Simulation summary

| Compound | Case | Theory | Average length of the bonds undergoing the stretching vibration [angstrom] |
|---|---|---|---|
| α-cristobalite SiO2(101) with 4.9 single silanols per nm² | band of the Hf-O stretch of OH bonded to Hf (mixed with the bend of OH bonded to Hf; the 2nd highest in wavenumber of 3 such; one mode per cell) at the reacting site before the step Hf-O-H* + SiH(NMe2)3 → Hf-O-SiH(NMe2)2* + HNMe2 (earlier: HfCl4 binds at O-H and loses Cl as HCl, then H2O replaces the grafted group's Cl with OH, releasing HCl (three times)), 1.6 nm² cell | rev-vdW-DF2 | 1.998 |